Simulation summary

Compound, Case, Method, Remark, Activation barrier (from the adsorbed state) [eV], Transition-state energy (relative to the separated reactants) [eV], Reverse barrier (from the adsorbed products) [eV], "Overall barrier (largest rise from any state to a later one, desorption included) [eV]"
α-cristobalite SiO2(101) surface with 4.9 single silanol groups/nm², "reaction In-O-H* + ZrCl4 → In-O-ZrCl3* + HCl (next cycle's ligand exchange; following O-H* + InMe3 → O-InMe2* + CH4 and then O-InMe2* + H2O → O-InMe(OH)* + CH4 and then O-InMe(OH)* + H2O → O-In(OH)2* + CH4; the grafted In is bonded to one O and one OH of the surface), A_cell = 1.63 nm²", r²SCAN+rVV10, this method missed its lab check on barriers; a lower path may exist; the starting surface has a lower form, 1.25, -0.84, 0.02, 1.57